DFT results

1. RuMoNb6 [I4/mmm, no. 139], (100) facet, 4.5 Å film: PBEsol electron work function 4.40 eV
2. Au2Pd2Mo [P-3m1, no. 164], (10-10) facet, 9.7 Å film: BLYP electron work function 4.40 eV